Computed values

crystal  symmetry  theory  formation energy [eV per atom]  experiment
Pd5Pt3As16  R-3  r2SCAN  -0.44  -
CrSi  P4/nmm  r2SCAN  -0.14  CrSi (P213): formation enthalpy -15 kcal/mol (298 K)
CaGa3Si  I4mm  r2SCAN  -0.32  -
AlV3Mo6S18  P63/mmc  r2SCAN  -1.00  -